DFT results

Crystal  Symmetry  System  Functional  Direction-averaged lattice contribution to the thermal conductivity at 300 K from Boltzmann transport theory at the r2SCAN level [W/(m·K)]  Smallest principal value of the lattice thermal conductivity tensor at 300 K from the Boltzmann transport equation with r²SCAN [W/(m·K)]  r2SCAN Boltzmann-transport lattice thermal conductivity anisotropy (highest/lowest direction) at 300 K  Mean relative phonon linewidth at 300 K (BTE, r2SCAN) [%]  Ratio of coherence conductivity κc to total lattice thermal conductivity κL at 300 K (BTE with the r2SCAN functional) [%]
Ag3Au3Ge10P12  R3m  temperature: 300  Boltzmann equation in r²SCAN+rVV10  0.60  0.55  1.28  5.85  50.44